Relaxed structures from a DFT study of N on Si's site near the interface of SiO2 on the polar faces of 4H-SiC

They can include metastable forms and reference structures, such as a clean host or a free molecule. Learned potentials proposed many of the starting structures, and made any amorphous part.

A periodic cell (C91H8NO63Si119, charge -1), relaxed in r2SCAN:
282
Lattice="11.0972 0 0 -0.4268 11.089 0 -0.8096 0.6209 25.9901" pbc="T T T"
C 4.078 4.677 0.496
C 4.925 1.625 0.64
C 6.405 6.9 0.602
C 3.229 7.612 0.623
C 8.238 8.761 0.62
C 7.966 0.983 0.718
C 0.895 5.326 0.716
C 8.951 6.286 0.748
C 10.806 0.081 0.759
C 1.869 2.391 0.75
C 9.973 3.097 0.779
C 7.017 3.861 0.761
N 7.883 7.269 0.848
C 0.207 8.297 0.787
C 5.309 9.805 0.779
C 2.318 10.557 0.753
Si 3.629 2.909 1.229
Si 2.732 5.867 1.171
Si 6.599 2.141 1.335
Si 5.803 5.171 1.289
Si 4.983 8.063 1.333
Si 1.922 8.809 1.34
Si 7.051 10.211 1.276
Si 1.442 0.649 1.372
Si 0.577 3.594 1.378
Si 8.672 4.406 1.38
Si 10.759 6.639 1.415
Si 9.943 9.425 1.378
Si 4.038 11.031 1.359
Si 9.613 1.371 1.49
C 2.75 5.844 3.121
C 6.597 2.145 3.223
C 3.622 2.901 3.153
C 5.744 5.123 3.187
C 4.901 8.065 3.215
C 1.912 8.8 3.225
C 7.041 10.292 3.19
C 4.039 11.03 3.235
C 1.466 0.666 3.251
C 9.599 1.388 3.324
C 0.612 3.613 3.256
C 8.726 4.375 3.252
C -0.24 6.58 3.273
C 9.996 9.508 3.258
C 7.881 7.327 3.498
Si 6.183 0.417 3.85
Si 3.187 1.176 3.844
Si 5.319 3.396 3.825
Si 2.337 4.128 3.811
Si 4.46 6.343 3.817
Si 1.483 7.067 3.835
Si 0.206 1.897 3.91
Si 8.3 2.645 3.875
Si 10.433 4.857 3.881
Si 7.451 5.644 3.879
Si 9.544 7.795 3.92
Si 6.63 8.536 3.863
Si 3.62 9.293 3.855
Si 0.613 10.018 3.868
Si 8.727 10.738 3.892
C 6.171 0.421 5.749
C 5.311 3.38 5.735
C 2.342 4.125 5.728
C 4.46 6.343 5.731
C 1.496 7.07 5.74
C 3.184 1.173 5.752
C 0.201 1.898 5.789
C 8.3 2.629 5.763
C 10.439 4.854 5.77
C 7.435 5.559 5.786
C 9.624 7.818 5.815
C 6.564 8.591 5.779
C 3.605 9.303 5.755
C 0.625 10.033 5.769
C 8.725 10.75 5.781
Si 7.867 7.328 6.315
Si 1.482 0.668 6.394
Si 9.578 1.391 6.38
Si 6.587 2.14 6.367
Si 3.614 2.893 6.375
Si 0.636 3.632 6.374
Si 8.723 4.357 6.382
Si 5.734 5.105 6.369
Si 2.767 5.846 6.374
Si -0.21 6.584 6.382
Si 4.885 8.074 6.38
Si 1.907 8.797 6.379
Si 10.019 9.53 6.409
Si 7.009 10.279 6.405
Si 4.039 11.024 6.38
C 7.864 7.334 8.233
C 1.48 0.672 8.292
C 9.579 1.395 8.261
C 6.584 2.131 8.26
C 3.615 2.887 8.284
C 0.646 3.628 8.261
C 8.737 4.355 8.265
C 5.721 5.112 8.258
C 2.759 5.842 8.282
C -0.207 6.578 8.264
C 4.88 8.063 8.281
C 1.906 8.797 8.28
C 10.014 9.544 8.298
C 7.017 10.289 8.302
C 4.036 11.022 8.286
Si 6.994 3.862 8.841
Si 9.16 6.12 8.828
Si 7.877 0.922 8.919
Si 4.885 1.654 8.934
Si 1.912 2.402 8.921
Si 10.042 3.109 8.856
Si 4.033 4.611 8.92
Si 1.054 5.346 8.915
Si 6.169 6.835 8.887
Si 3.187 7.565 8.92
Si 0.197 8.302 8.905
Si 8.296 9.044 8.902
Si 5.311 9.785 8.922
Si 2.332 10.523 8.913
Si -0.664 11.27 8.913
C 10.054 3.097 10.723
C 6.985 3.851 10.698
C 9.162 6.122 10.686
C 7.88 0.928 10.836
C 1.909 2.41 10.836
C 4.036 4.611 10.835
C 1.053 5.343 10.832
C 6.167 6.832 10.795
C 3.19 7.568 10.833
C 0.194 8.298 10.802
C 8.296 9.047 10.807
C 5.309 9.787 10.834
C 2.327 10.526 10.809
C -0.667 11.279 10.811
C 4.881 1.653 10.872
Si 8.733 4.357 11.11
Si 1.473 0.677 11.416
Si 5.771 5.095 11.396
Si -0.258 6.563 11.405
Si 7.882 7.302 11.396
Si 1.896 8.801 11.427
Si 10.013 9.545 11.404
Si 7.022 10.282 11.446
Si 9.588 1.429 11.461
Si 6.606 2.167 11.457
Si 3.602 2.902 11.503
Si 0.606 3.622 11.463
Si 2.764 5.845 11.464
Si 4.901 8.061 11.468
Si 4.022 11 11.482
C 8.739 4.34 12.838
C 1.477 0.679 13.279
C 5.814 5.082 13.284
C -0.285 6.536 13.313
C 7.9 7.273 13.3
C 1.878 8.799 13.307
C 10.016 9.561 13.28
C 7.021 10.281 13.341
C 9.584 1.455 13.447
C 6.619 2.178 13.397
C 0.566 3.627 13.424
C 2.783 5.861 13.375
C 4.918 8.057 13.419
C 4.019 10.982 13.41
C 3.583 2.922 13.474
Si 7.636 5.441 13.811
Si 8.355 2.881 13.895
Si 10.195 4.795 13.865
Si 4.553 6.301 13.934
Si 1.42 7.075 13.909
Si 9.596 7.817 13.862
Si 0.617 10.047 13.898
Si 8.729 10.78 13.943
Si 6.169 0.428 13.972
Si 3.164 1.149 13.972
Si 0.226 1.876 14.004
Si 5.347 3.414 13.973
Si 6.661 8.529 13.976
Si 3.557 9.218 14.041
Si 2.248 4.196 14.053
C 8.719 4.409 15.164
H 1.261 7.15 15.357
O 9.537 7.951 15.497
O 0.671 10.214 15.549
O 6.056 0.428 15.592
O 2.96 1.029 15.608
O 5.507 3.624 15.61
O 4.787 6.166 15.569
O 6.986 8.569 15.614
O 8.733 10.525 15.58
O 0.43 1.663 15.67
O 1.996 4.479 15.674
O 3.328 8.946 15.665
Si 8.485 9.013 16.145
Si 1.533 0.548 16.233
H 8.698 4.451 16.25
Si 5.184 4.915 16.532
H 10.393 1.744 17.093
Si 2.398 5.132 17.109
O 2.441 6.749 17.112
Si 3.08 8.245 17.12
Si 6.216 0.746 17.15
O 7.441 1.784 17.322
O 3.88 4.572 17.427
O 4.878 1.455 17.746
O 6.275 5.284 17.663
O 8.751 8.964 17.715
O 4.542 8.175 17.796
O 1.225 11.506 17.836
O 6.075 10.407 17.879
O 10.009 1.527 17.955
O 2.093 9.106 18.077
O 1.496 4.578 18.334
Si 8.601 2.152 18.387
O 8.719 3.775 18.516
Si 5.575 9.066 18.647
O 8.946 6.482 18.701
Si 8.39 7.989 18.948
Si 1.477 10.327 18.947
Si 4.553 2.213 19.146
O 6.777 8.067 19.058
O 2.991 2.598 19.28
Si 5.882 5.037 19.258
O 5.489 3.481 19.414
Si 8.701 5.075 19.485
O 0.06 10.016 19.649
Si 1.88 3.7 19.657
H 4.832 5.932 19.734
O 8.155 1.456 19.78
O 4.843 9.55 19.989
O 7.227 5.228 20.14
O 0.526 2.991 20.198
O 2.5 10.673 20.177
O 4.97 1.159 20.289
O 9.051 8.583 20.283
O 9.803 4.864 20.639
Si 4.054 10.766 20.68
Si 10.093 9.691 20.824
O 2.438 4.649 20.875
Si 8.664 1.166 21.284
Si -0.515 3.601 21.299
O 9.248 10.985 21.305
O 9.523 2.473 21.73
O 1.07 6.709 21.737
O -0.22 9.029 22.076
O 7.342 0.933 22.207
Si 1.657 5.256 22.171
O 4.512 10.675 22.228
O 0.415 4.224 22.489
Si 0.21 7.635 22.757
Si 5.617 11.527 23.078
O 9.986 6.776 23.168
O 2.532 5.519 23.501
O 5.217 1.581 23.83
O 1.154 7.912 24.047
O 8.827 4.456 24.075
O 6.678 8.245 24.079
O 4.075 3.696 24.225
O 5.09 5.97 24.244
O 3.943 8.157 24.23
O 9.786 2.047 24.331
O 2.391 10.105 24.333
O 8.692 10.397 24.294
O 6.155 10.645 24.302
O -0.008 11.229 24.338
O 2.618 1.567 24.354
Si 9.578 5.881 24.452
Si 3.684 5.187 24.6
Si 5.366 7.503 24.718
Si 4.062 2.2 24.753
Si 2.464 8.547 24.765
Si 7.318 9.62 24.754
Si 1.496 11.305 24.905
Si 9.62 11.626 24.887
Si 8.794 3.131 25.045
O 7.457 2.117 25.312
O -0.107 5.667 25.273
O 8.549 6.788 25.295
H 0.98 3.023 25.645
H 6.247 4.492 25.656
H -0.643 8.871 25.683
H 4.483 10.426 25.677

A periodic cell (C91H8NO63Si119, charge -1), relaxed in r2SCAN:
282
Lattice="11.0972 0 0 -0.4268 11.089 0 -0.8096 0.6209 25.9901" pbc="T T T"
C 4.061 4.668 0.519
C 4.934 1.646 0.648
C 8.323 9.23 0.632
C 10.89 0.155 0.75
C 3.23 7.63 0.66
C 7.951 1.094 0.755
C 1.898 2.42 0.76
C 10.012 3.07 0.8
C 7.016 3.881 0.8
C 0.897 5.35 0.763
C 6.397 6.823 0.834
C 0.181 8.306 0.802
C 5.331 9.837 0.785
C 2.328 10.571 0.751
C 9.013 6.09 0.988
Si 3.636 2.918 1.23
Si 2.737 5.877 1.181
Si 7.087 10.336 1.233
Si 5.76 5.127 1.33
Si 4.994 8.093 1.347
Si 1.909 8.824 1.339
Si 9.938 9.527 1.325
Si 4.048 11.042 1.349
Si 1.471 0.685 1.363
Si 6.59 2.18 1.363
Si 0.596 3.599 1.386
Si 8.708 4.283 1.435
Si 9.64 1.367 1.482
Si 10.789 6.642 1.477
N 7.756 6.76 1.59
C 2.749 5.842 3.134
C 7.858 7.219 3.06
C 3.62 2.894 3.166
C 5.717 5.087 3.221
C 4.892 8.065 3.218
C 1.911 8.803 3.23
C 10.006 9.524 3.234
C 7.041 10.316 3.179
C 4.039 11.032 3.236
C 1.475 0.669 3.253
C 9.608 1.38 3.327
C 6.59 2.14 3.252
C 0.621 3.608 3.268
C 8.733 4.32 3.296
C -0.219 6.57 3.311
Si 6.627 8.553 3.745
Si 3.187 1.171 3.846
Si 2.342 4.122 3.819
Si 7.431 5.559 3.846
Si 4.453 6.332 3.819
Si 1.497 7.073 3.848
Si 9.557 7.801 3.807
Si 3.617 9.302 3.849
Si 6.179 0.411 3.85
Si 0.213 1.888 3.911
Si 8.3 2.605 3.898
Si 5.305 3.37 3.851
Si 10.441 4.834 3.894
Si 0.615 10.022 3.857
Si 8.73 10.739 3.874
C 2.345 4.116 5.737
C 7.441 5.575 5.75
C 4.455 6.331 5.728
C 1.494 7.067 5.748
C 9.563 7.792 5.724
C 6.613 8.536 5.686
C 6.172 0.4 5.752
C 3.186 1.162 5.758
C 0.203 1.888 5.793
C 8.298 2.612 5.781
C 5.312 3.364 5.754
C 10.443 4.837 5.774
C 3.614 9.293 5.752
C 0.623 10.018 5.764
C 8.73 10.747 5.767
Si -0.225 6.573 6.347
Si 7.864 7.307 6.345
Si 4.899 8.056 6.342
Si 1.483 0.656 6.393
Si 9.582 1.38 6.381
Si 6.586 2.119 6.377
Si 3.612 2.88 6.385
Si 0.641 3.618 6.377
Si 8.726 4.345 6.37
Si 5.73 5.097 6.357
Si 2.763 5.837 6.376
Si 1.911 8.791 6.377
Si 10.006 9.516 6.37
Si 7.024 10.256 6.366
Si 4.041 11.014 6.381
C 5.727 5.102 8.247
C -0.215 6.578 8.236
C 7.864 7.322 8.231
C 1.481 0.661 8.291
C 9.581 1.38 8.259
C 6.582 2.116 8.265
C 3.613 2.876 8.289
C 0.645 3.62 8.261
C 8.733 4.347 8.254
C 2.761 5.835 8.28
C 4.895 8.057 8.253
C 1.911 8.791 8.276
C 10.013 9.522 8.269
C 7.018 10.265 8.273
C 4.037 11.012 8.286
Si 6.994 3.848 8.838
Si 9.163 6.106 8.822
Si 7.876 0.904 8.908
Si 4.884 1.642 8.937
Si 1.91 2.393 8.923
Si 10.041 3.096 8.85
Si 4.034 4.601 8.916
Si 1.052 5.342 8.903
Si 6.167 6.823 8.882
Si 3.194 7.561 8.906
Si 0.2 8.293 8.892
Si 8.299 9.035 8.893
Si 5.314 9.775 8.912
Si 2.334 10.515 8.912
Si -0.662 11.253 8.9
C 10.053 3.088 10.716
C 6.986 3.842 10.693
C 9.164 6.114 10.677
C 7.88 0.914 10.826
C 1.909 2.403 10.835
C 4.039 4.603 10.829
C 1.052 5.339 10.82
C 6.168 6.824 10.786
C 3.197 7.563 10.821
C 0.196 8.29 10.79
C 8.298 9.039 10.797
C 5.313 9.778 10.825
C 2.33 10.518 10.806
C -0.665 11.265 10.799
C 4.881 1.644 10.872
Si 8.734 4.349 11.106
Si 1.474 0.668 11.411
Si 5.773 5.087 11.392
Si -0.256 6.557 11.399
Si 7.884 7.294 11.39
Si 1.899 8.794 11.419
Si 10.016 9.536 11.398
Si 7.023 10.272 11.442
Si 9.589 1.417 11.451
Si 6.608 2.157 11.452
Si 3.602 2.895 11.503
Si 0.606 3.617 11.458
Si 2.766 5.839 11.455
Si 4.905 8.055 11.463
Si 4.025 10.992 11.48
C 8.741 4.335 12.832
C 1.478 0.672 13.272
C 5.817 5.077 13.276
C -0.283 6.531 13.306
C 7.902 7.267 13.293
C 1.88 8.792 13.299
C 10.018 9.553 13.272
C 7.022 10.276 13.336
C 9.586 1.448 13.436
C 6.622 2.173 13.389
C 0.567 3.623 13.418
C 2.784 5.855 13.366
C 4.921 8.051 13.412
C 4.023 10.976 13.407
C 3.584 2.916 13.473
Si 7.638 5.434 13.806
Si 8.358 2.875 13.889
Si 10.197 4.79 13.86
Si 4.556 6.296 13.928
Si 1.422 7.069 13.904
Si 9.597 7.811 13.858
Si 0.619 10.04 13.893
Si 8.731 10.773 13.938
Si 6.171 0.426 13.973
Si 3.165 1.142 13.97
Si 0.228 1.87 13.997
Si 5.351 3.409 13.97
Si 6.664 8.524 13.974
Si 3.559 9.213 14.037
Si 2.249 4.193 14.053
C 8.721 4.403 15.158
H 1.263 7.145 15.351
O 9.539 7.945 15.492
O 0.67 10.208 15.542
O 6.059 0.444 15.591
O 2.958 1.019 15.603
O 5.516 3.625 15.604
O 4.793 6.164 15.561
O 6.991 8.565 15.61
O 8.738 10.519 15.572
O 0.432 1.659 15.66
O 1.995 4.484 15.673
O 3.331 8.946 15.658
Si 8.49 9.009 16.145
Si 1.53 0.542 16.231
H 8.701 4.445 16.244
Si 5.191 4.915 16.529
H 10.398 1.777 17.08
Si 2.404 5.138 17.109
O 2.457 6.754 17.104
Si 3.09 8.253 17.121
Si 6.215 0.773 17.152
O 7.441 1.812 17.319
O 3.885 4.568 17.417
O 4.874 1.488 17.738
O 6.281 5.293 17.656
O 8.764 8.966 17.713
O 4.555 8.193 17.789
O 1.217 11.505 17.833
O 10.012 1.551 17.938
O 6.073 10.432 17.879
O 2.098 9.111 18.072
O 1.504 4.601 18.342
Si 8.607 2.175 18.385
O 8.734 3.796 18.528
Si 5.582 9.087 18.648
O 8.959 6.497 18.717
Si 1.477 10.328 18.95
Si 8.402 8.004 18.96
Si 4.555 2.239 19.148
O 6.788 8.091 19.057
O 2.999 2.644 19.312
Si 5.893 5.054 19.255
O 5.502 3.498 19.412
Si 8.714 5.092 19.505
Si 1.879 3.742 19.684
H 4.838 5.949 19.721
O 0.072 10.005 19.665
O 8.164 1.468 19.769
O 4.843 9.564 19.987
O 7.233 5.25 20.142
O 0.528 3.022 20.213
O 2.505 10.691 20.166
O 4.978 1.172 20.272
O 9.06 8.595 20.296
O 9.804 4.884 20.673
Si 4.056 10.784 20.676
Si -0.996 9.702 20.847
O 2.402 4.714 20.899
Si 8.663 1.178 21.277
Si -0.513 3.614 21.326
O 9.26 11.009 21.287
O 9.515 2.489 21.729
O 0.944 6.692 21.837
O -0.223 9.058 22.114
O 7.331 0.952 22.176
Si 1.631 5.275 22.229
O 4.496 10.702 22.224
O 0.417 4.206 22.535
Si 0.157 7.679 22.857
Si 5.617 11.55 23.066
O 9.866 6.952 23.345
O 2.568 5.559 23.517
O 5.23 1.63 23.796
O 1.196 7.931 24.081
O 4.117 3.745 24.245
O 8.748 4.561 24.161
O 6.749 8.315 24.245
O 8.731 10.46 24.239
O 9.763 2.113 24.321
O 2.407 10.12 24.34
O 6.151 10.677 24.277
O 0.019 11.312 24.316
O 2.653 1.596 24.36
O 5.133 6.034 24.373
O 4.042 8.211 24.436
Si 3.717 5.231 24.636
Si 9.439 6 24.586
Si 4.095 2.237 24.752
Si 2.505 8.575 24.814
Si 10.063 0.595 24.871
Si 5.486 7.545 24.909
Si 7.354 9.761 24.868
Si 1.516 11.335 24.898
Si 8.778 3.178 25.064
O 7.436 2.191 25.335
O -0.208 5.771 25.327
O 8.368 6.83 25.527
H 1.002 3.045 25.655
H 6.247 4.479 25.697
H -0.656 8.854 25.698
H 4.496 10.45 25.683

A periodic cell (C91H8NO63Si119, net moment 1 μB), relaxed in r2SCAN:
282
Lattice="11.0972 0 0 -0.4268 11.089 0 -0.8096 0.6209 25.9901" pbc="T T T"
C 4.077 4.677 0.497
C 4.924 1.629 0.638
C 6.397 6.902 0.633
C 3.223 7.615 0.622
C 8.241 8.778 0.645
C 7.967 0.99 0.714
C 1.87 2.395 0.746
C 0.894 5.329 0.723
C 2.317 10.56 0.747
C 10.81 0.089 0.757
C 9.975 3.096 0.782
C 7.021 3.862 0.76
C 8.984 6.263 0.782
C 0.209 8.298 0.785
C 5.305 9.81 0.771
N 7.874 7.291 1.004
Si 3.629 2.909 1.227
Si 2.733 5.867 1.169
Si 6.596 2.142 1.333
Si 5.796 5.159 1.285
Si 4.965 8.073 1.323
Si 1.925 8.815 1.337
Si 7.043 10.231 1.262
Si 1.446 0.654 1.369
Si 0.58 3.593 1.377
Si 8.678 4.385 1.389
Si 10.785 6.642 1.43
Si 9.958 9.438 1.369
Si 4.034 11.037 1.354
Si 9.616 1.373 1.489
C 2.751 5.842 3.118
C 1.468 0.667 3.247
C 6.599 2.143 3.22
C 3.622 2.899 3.151
C 5.743 5.118 3.182
C 4.901 8.063 3.204
C 1.914 8.801 3.222
C 10 9.509 3.249
C 7.044 10.292 3.178
C 4.039 11.03 3.23
C 9.601 1.386 3.321
C 0.615 3.612 3.254
C 8.73 4.365 3.255
C -0.231 6.578 3.279
C 7.886 7.318 3.44
Si 6.179 0.419 3.847
Si 3.188 1.175 3.845
Si 5.316 3.387 3.826
Si 2.34 4.125 3.814
Si 4.457 6.339 3.815
Si 1.494 7.068 3.84
Si 0.21 1.895 3.912
Si 8.301 2.634 3.88
Si 10.441 4.849 3.886
Si 7.443 5.6 3.873
Si 9.584 7.804 3.915
Si 6.605 8.56 3.851
Si 3.619 9.298 3.853
Si 0.621 10.022 3.867
Si 8.731 10.742 3.89
C 6.176 0.415 5.744
C 3.188 1.17 5.75
C 5.316 3.379 5.732
C 2.345 4.123 5.727
C 4.459 6.34 5.723
C 1.496 7.07 5.739
C 0.203 1.896 5.787
C 8.301 2.63 5.762
C 10.443 4.851 5.767
C 7.442 5.58 5.769
C 9.604 7.811 5.798
C 6.585 8.572 5.757
C 3.612 9.299 5.75
C 0.625 10.029 5.765
C 8.728 10.751 5.774
Si 1.485 0.667 6.398
Si 9.582 1.393 6.383
Si 6.589 2.137 6.371
Si 3.616 2.891 6.379
Si 0.641 3.628 6.378
Si 8.73 4.357 6.38
Si 5.731 5.106 6.366
Si 2.767 5.842 6.377
Si -0.209 6.577 6.381
Si 7.869 7.326 6.361
Si 4.887 8.066 6.376
Si 1.911 8.796 6.383
Si 10.018 9.533 6.407
Si 7.018 10.278 6.4
Si 4.042 11.023 6.382
C 5.726 5.11 8.25
C 7.865 7.332 8.244
C 1.483 0.67 8.29
C 9.581 1.392 8.258
C 6.585 2.128 8.257
C 3.617 2.885 8.282
C 0.648 3.628 8.259
C 8.737 4.355 8.257
C 2.762 5.841 8.279
C -0.207 6.579 8.256
C 4.887 8.062 8.271
C 1.91 8.796 8.277
C 10.016 9.539 8.29
C 7.019 10.283 8.292
C 4.038 11.02 8.283
Si 6.995 3.858 8.843
Si 9.165 6.115 8.835
Si 7.878 0.92 8.92
Si 4.886 1.652 8.938
Si 1.914 2.401 8.925
Si 10.043 3.106 8.857
Si 4.035 4.608 8.922
Si 1.057 5.345 8.917
Si 6.168 6.831 8.894
Si 3.19 7.565 8.921
Si 0.201 8.302 8.907
Si 8.3 9.046 8.91
Si 5.312 9.784 8.925
Si 2.335 10.523 8.916
Si -0.66 11.268 8.914
C 10.054 3.095 10.719
C 6.987 3.849 10.695
C 9.165 6.12 10.685
C 7.881 0.924 10.832
C 1.911 2.409 10.834
C 4.039 4.609 10.831
C 1.055 5.343 10.828
C 6.168 6.83 10.794
C 3.194 7.568 10.829
C 0.196 8.296 10.799
C 8.298 9.046 10.806
C 5.312 9.785 10.831
C 2.33 10.524 10.807
C -0.665 11.276 10.807
C 4.883 1.651 10.871
Si 8.735 4.355 11.114
Si 1.475 0.676 11.418
Si 5.773 5.093 11.4
Si -0.255 6.562 11.409
Si 7.884 7.3 11.4
Si 1.899 8.8 11.429
Si 10.016 9.544 11.408
Si 9.59 1.427 11.463
Si 6.608 2.165 11.459
Si 3.603 2.901 11.506
Si 0.607 3.622 11.466
Si 2.766 5.844 11.465
Si 4.903 8.061 11.472
Si 7.023 10.281 11.45
Si 4.024 10.998 11.486
C 8.74 4.339 12.839
C 1.479 0.678 13.277
C 5.816 5.08 13.283
C -0.283 6.535 13.313
C 7.902 7.272 13.3
C 1.88 8.797 13.305
C 10.018 9.56 13.279
C 7.022 10.281 13.341
C 9.586 1.453 13.443
C 6.621 2.177 13.395
C 0.567 3.626 13.421
C 2.785 5.859 13.372
C 4.92 8.055 13.418
C 4.021 10.981 13.41
C 3.585 2.921 13.472
Si 7.638 5.439 13.814
Si 8.357 2.879 13.897
Si 10.197 4.793 13.867
Si 4.555 6.299 13.937
Si 1.423 7.074 13.911
Si 9.598 7.816 13.865
Si 0.62 10.046 13.9
Si 8.731 10.779 13.945
Si 6.17 0.428 13.976
Si 3.165 1.147 13.974
Si 0.227 1.874 14.006
Si 5.349 3.412 13.975
Si 6.663 8.528 13.979
Si 3.558 9.216 14.045
Si 2.249 4.195 14.055
C 8.72 4.407 15.165
H 1.263 7.149 15.358
O 9.539 7.95 15.497
O 0.674 10.214 15.548
O 6.053 0.435 15.594
O 2.961 1.029 15.607
O 5.509 3.622 15.61
O 4.79 6.163 15.569
O 6.989 8.568 15.614
O 8.735 10.524 15.579
O 0.431 1.661 15.669
O 1.995 4.479 15.674
O 3.329 8.942 15.665
Si 8.488 9.013 16.148
Si 1.534 0.548 16.235
H 8.7 4.449 16.251
Si 5.184 4.912 16.535
H 10.393 1.744 17.105
Si 2.398 5.13 17.111
O 2.443 6.747 17.112
Si 3.08 8.244 17.124
Si 6.214 0.748 17.156
O 7.438 1.788 17.325
O 3.879 4.565 17.426
O 6.274 5.281 17.666
O 8.756 8.964 17.717
O 4.876 1.453 17.76
O 4.542 8.177 17.8
O 1.227 11.508 17.837
O 6.077 10.407 17.877
O 10.005 1.524 17.965
O 2.09 9.105 18.076
O 1.495 4.577 18.337
Si 8.597 2.154 18.392
O 8.72 3.775 18.525
Si 5.578 9.067 18.648
O 8.95 6.483 18.707
Si 1.479 10.327 18.948
Si 8.393 7.989 18.95
O 6.781 8.068 19.059
Si 4.552 2.215 19.158
O 2.99 2.602 19.298
Si 5.88 5.039 19.261
O 5.488 3.483 19.423
Si 8.699 5.078 19.491
Si 1.875 3.702 19.663
H 4.829 5.934 19.734
O 0.063 10.02 19.655
O 8.147 1.456 19.784
O 4.853 9.554 19.994
O 7.225 5.233 20.144
O 0.52 2.994 20.207
O 2.504 10.669 20.178
O 4.968 1.164 20.306
O 9.053 8.585 20.287
O 9.795 4.868 20.653
Si 4.056 10.765 20.681
Si 10.092 9.697 20.823
O 2.42 4.659 20.885
Si 8.659 1.166 21.283
Si -0.524 3.601 21.303
O 9.247 10.988 21.313
O 9.513 2.474 21.739
O 1.028 6.702 21.762
O -0.226 9.043 22.087
O 7.346 0.925 22.221
Si 1.636 5.254 22.18
O 4.512 10.666 22.235
O 0.4 4.22 22.506
Si 0.185 7.649 22.77
Si 5.618 11.518 23.078
O 9.938 6.83 23.21
O 2.523 5.524 23.509
O 5.223 1.571 23.842
O 8.788 4.489 24.102
O 1.147 7.913 24.055
O 6.693 8.234 24.107
O 4.085 3.7 24.224
O 9.78 2.065 24.334
O 5.09 5.974 24.269
O 3.955 8.168 24.263
O 2.389 10.107 24.331
O 8.692 10.398 24.324
O 6.154 10.636 24.313
O -0.011 11.241 24.335
O 2.617 1.573 24.353
Si 9.535 5.915 24.474
Si 3.679 5.186 24.596
Si 4.064 2.202 24.746
Si 5.374 7.504 24.735
Si 2.46 8.551 24.761
Si 7.318 9.618 24.764
Si 1.495 11.311 24.895
Si 9.62 11.641 24.884
Si 8.784 3.144 25.045
O 7.452 2.123 25.315
O -0.148 5.699 25.285
O 8.49 6.812 25.347
H 0.982 3.026 25.641
H 6.252 4.49 25.656
H -0.635 8.866 25.681
H 4.474 10.434 25.669
